Calculated properties

AuAlTeSe [P4mm], at 4 GPa by r²SCAN -> density of states within about 0.2 eV of the Fermi level 0.216 states/eV per atom
CsCu<sub>2</sub>P [#141] by HSE06 -> calculated smallest direct gap 2.099 eV
Sn3ZnS4 [R-3m] by PBEsol -> density of states within about 0.2 eV of the Fermi level 0.090 states/eV per atom
AgCuIn<sub>2</sub>S<sub>4</sub> [#121] by vdW-DF-cx (remark: doubtful: it includes the strain energy of another functional's geometry) -> energy of formation -0.5 eV per atom